Calculated properties

[WC] Pd6CuGa [P4/mmm]: density of states within about 0.4 eV of the Fermi energy = 0.912 states/eV per atom